* CaCo0.75Mg0.25Si2O6 (#15), random solid solution: r2SCAN+U mean absolute spin magnetic moment within Co atomic spheres 2.63 μB
* YTi0.75V0.25O3 (#62), random solid solution: r2SCAN+U mean absolute spin magnetic moment within Ti atomic spheres 0.50 μB, mean absolute spin magnetic moment within V atomic spheres 2.05 μB
* Sr0.167Ba1.833Ti6O13 (#12), random solid solution: r2SCAN+U mean absolute spin magnetic moment within Ti atomic spheres 0.16 μB
* LuV0.5Co0.5O3 (#62), random solid solution: r2SCAN+U mean absolute spin magnetic moment within Co atomic spheres 1.31 μB, mean absolute spin magnetic moment within V atomic spheres 1.14 μB
* LaV0.25Ti0.75O3 (Pnma), random alloy: r2SCAN+U mean absolute spin magnetic moment within Ti atomic spheres 0.44 μB, mean absolute spin magnetic moment within V atomic spheres 2.02 μB
* Ni2.667Zn0.333V2O8 (#64), random solid solution: r2SCAN+U mean absolute spin magnetic moment within Ni atomic spheres 1.68 μB
* Pb0.25Mn0.75S (Fm-3m), random alloy: r2SCAN+rVV10 mean absolute spin magnetic moment within Mn atomic spheres 4.29 μB
* Lu0.75Y0.25NiO3 (#14), random solid solution: r2SCAN+U mean absolute spin magnetic moment within Ni atomic spheres 1.06 μB
* Ga0.875V0.125N (#186), random solid solution: r²SCAN mean absolute spin magnetic moment within V atomic spheres 1.45 μB
* Gd0.25Y0.75NbO4 (C2/c), random alloy: r²SCAN mean absolute spin magnetic moment within Gd atomic spheres 6.88 μB
* Ni0.746Pt0.254 (#225), random solid solution: r²SCAN mean absolute spin magnetic moment within Ni atomic spheres 0.87 μB, mean absolute spin magnetic moment within Pt atomic spheres 0.32 μB
* Sc0.25Ti0.75Te (P63/mmc), random alloy: r2SCAN+rVV10 mean absolute spin magnetic moment within Sc atomic spheres 0.09 μB, mean absolute spin magnetic moment within Ti atomic spheres 1.24 μB